{"formula": "amorphous In-Ga mixed oxide with a molar In-to-Ga ratio of 1:1", "case": "16 O atoms (those within 4 Å of the defect) at an O vacancy holding one H (charge -1; as H on metal; the missing O was bonded to 3 In; nearest metals In at 1.7 Å, In at 1.9 Å, In at 2.4 Å, Ga at 3.4 Å and In at 3.4 Å)", "xc": "r²SCAN", "remark": "not checked against measurements; a learned potential made the glass; metals trap two of the electrons, and in HSE06 such forms are almost never as stable as charge +1; without the cell's charged background, about 0.2 eV higher per unit of positive charge", "average initial-state O 1s BE shift vs. the same atoms in the defect-free cell [eV]": -0.05}
{"formula": "InGaZnO4 (amorphous, quench rate = 270 K/ps)", "case": "14 O atoms (those within 4 Å of the defect) at an O vacancy holding one H (charge +1; as H on metal; the missing O was bonded to 2 In and 1 Zn; nearest metals Zn at 1.9 Å, In at 2.1 Å, In at 2.3 Å, Ga at 3.2 Å and Ga at 3.3 Å)", "xc": "r²SCAN", "remark": "not checked against measurements; a learned potential made the glass; without the cell's charged background, about 0.2 eV higher per unit of positive charge", "average initial-state O 1s BE shift vs. the same atoms in the defect-free cell [eV]": 0.20}
{"formula": "In-Ga-Zn oxide (amorphous, 3:2:1 metal atomic ratio)", "case": "17 non-hydroxyl O atoms (those within 4 Å of the defect) at an O vacancy holding two H (charge +2; as one H on metal and a hydroxyl; the missing O was bonded to 2 In and 1 Zn; nearest metals In at 1.9 Å, Zn at 2.3 Å, In at 2.6 Å, Ga at 2.9 Å and Ga at 3.3 Å)", "xc": "r²SCAN", "remark": "not checked against measurements; a learned potential made the glass; without the cell's charged background, about 0.2 eV higher per unit of positive charge", "average initial-state O 1s BE shift vs. the same atoms in the defect-free cell [eV]": 0.25}
{"formula": "amorphous In-Ga mixed oxide with a molar In-to-Ga ratio of 3:1", "case": "11 non-hydroxyl O atoms (those within 4 Å of the defect) at interstitial H (charge -1; as a hydroxyl; nearest metals In at 2.7 Å, In at 2.7 Å, In at 2.7 Å, In at 2.8 Å and In at 2.9 Å)", "xc": "r²SCAN", "remark": "not checked against measurements; a learned potential made the glass; it may ionize in a larger cell; metals trap two of the electrons, and in HSE06 such forms are almost never as stable as charge +1; without the cell's charged background, about 0.2 eV higher per unit of positive charge", "average initial-state O 1s BE shift vs. the same atoms in the defect-free cell [eV]": 0.02}